formula; space group; system; theory; remark; result
zinc-blende GaP; F-43m; Ca migration by the interstitial mechanism, path: the lowest for long-range travel, charge +2; DFT (PBEsol); not checked against measurements; "minimum eigenvalue of ΔPij = Pij(saddle) − ⟨Pij(ground state)⟩, averaged over orientations, P being the elastic dipole tensor (positive for expansion) -7.0 eV; intermediate principal value of the saddle-point elastic dipole tensor relative to the orientation-averaged ground state (positive = expansive) 8.3 eV; largest principal value of the saddle-point elastic dipole tensor relative to the orientationally averaged ground-state dipole tensor (positive for lattice expansion) 8.3 eV"
InGaZnO4; P2/m, no. 10; gallium-site tungsten, Ga and Zn ordered in rows, charge +1, spin 1, about Cs symmetry, nucleus: Ga with 4 O at 1.88 to 1.90 Å, 3.19 Å from the atom with the most spin; r²SCAN on HSE06 geometries; -; "CQ(⁶⁹Ga) -8.90 MHz; site spin magnetisation (Voronoi-cell integration) 0.023 electrons"
wurtzite AlN; -; vacancy on the nitrogen sublattice complexed with aluminum-site scandium, charge 0, spin 1/2, about Cs symmetry, nucleus: Al with 3 N at 1.88 to 1.90 Å, 2.93 Å from the atom with the most spin; r²SCAN on HSE06 geometries; the isotropic part lacks core polarization; "isotropic component of the aluminum-27 hyperfine interaction -43.2 MHz; axial part b of the aluminum-27 hyperfine interaction (A∥ = A_iso + 2b) -2.85 MHz"
amorphous GeSe2; -; reaction Se-Se + HCl → Se-Cl + H-Se of one molecule with one Se-Se bond, at one 2.35 Å bond picked as typical, with the attacked Se bonded to 1 Se and 1 Ge, and the leaving Se to 1 Se and 1 Ge at an angle of 99° to the bond, at the transition state; r²SCAN+rVV10; "a learned potential made the glass; other bonds change too"; "internuclear distance r(Se–Se), attacked atom to leaving atom 3.54 angstrom; internuclear distance r between the attacked selenium and the chlorine of the attacking molecule 3.18 angstrom; Cl(molecule)–H(transferred) distance 1.46 angstrom; distance between the leaving Se and the transferred H 1.88 angstrom"